{"formula": "SrMgLaIn", "sg": "P4mm", "case": "(110) surface, 5.6 Å film", "xc": "DFT-PBEsol", "electron work function [eV]": 2.8}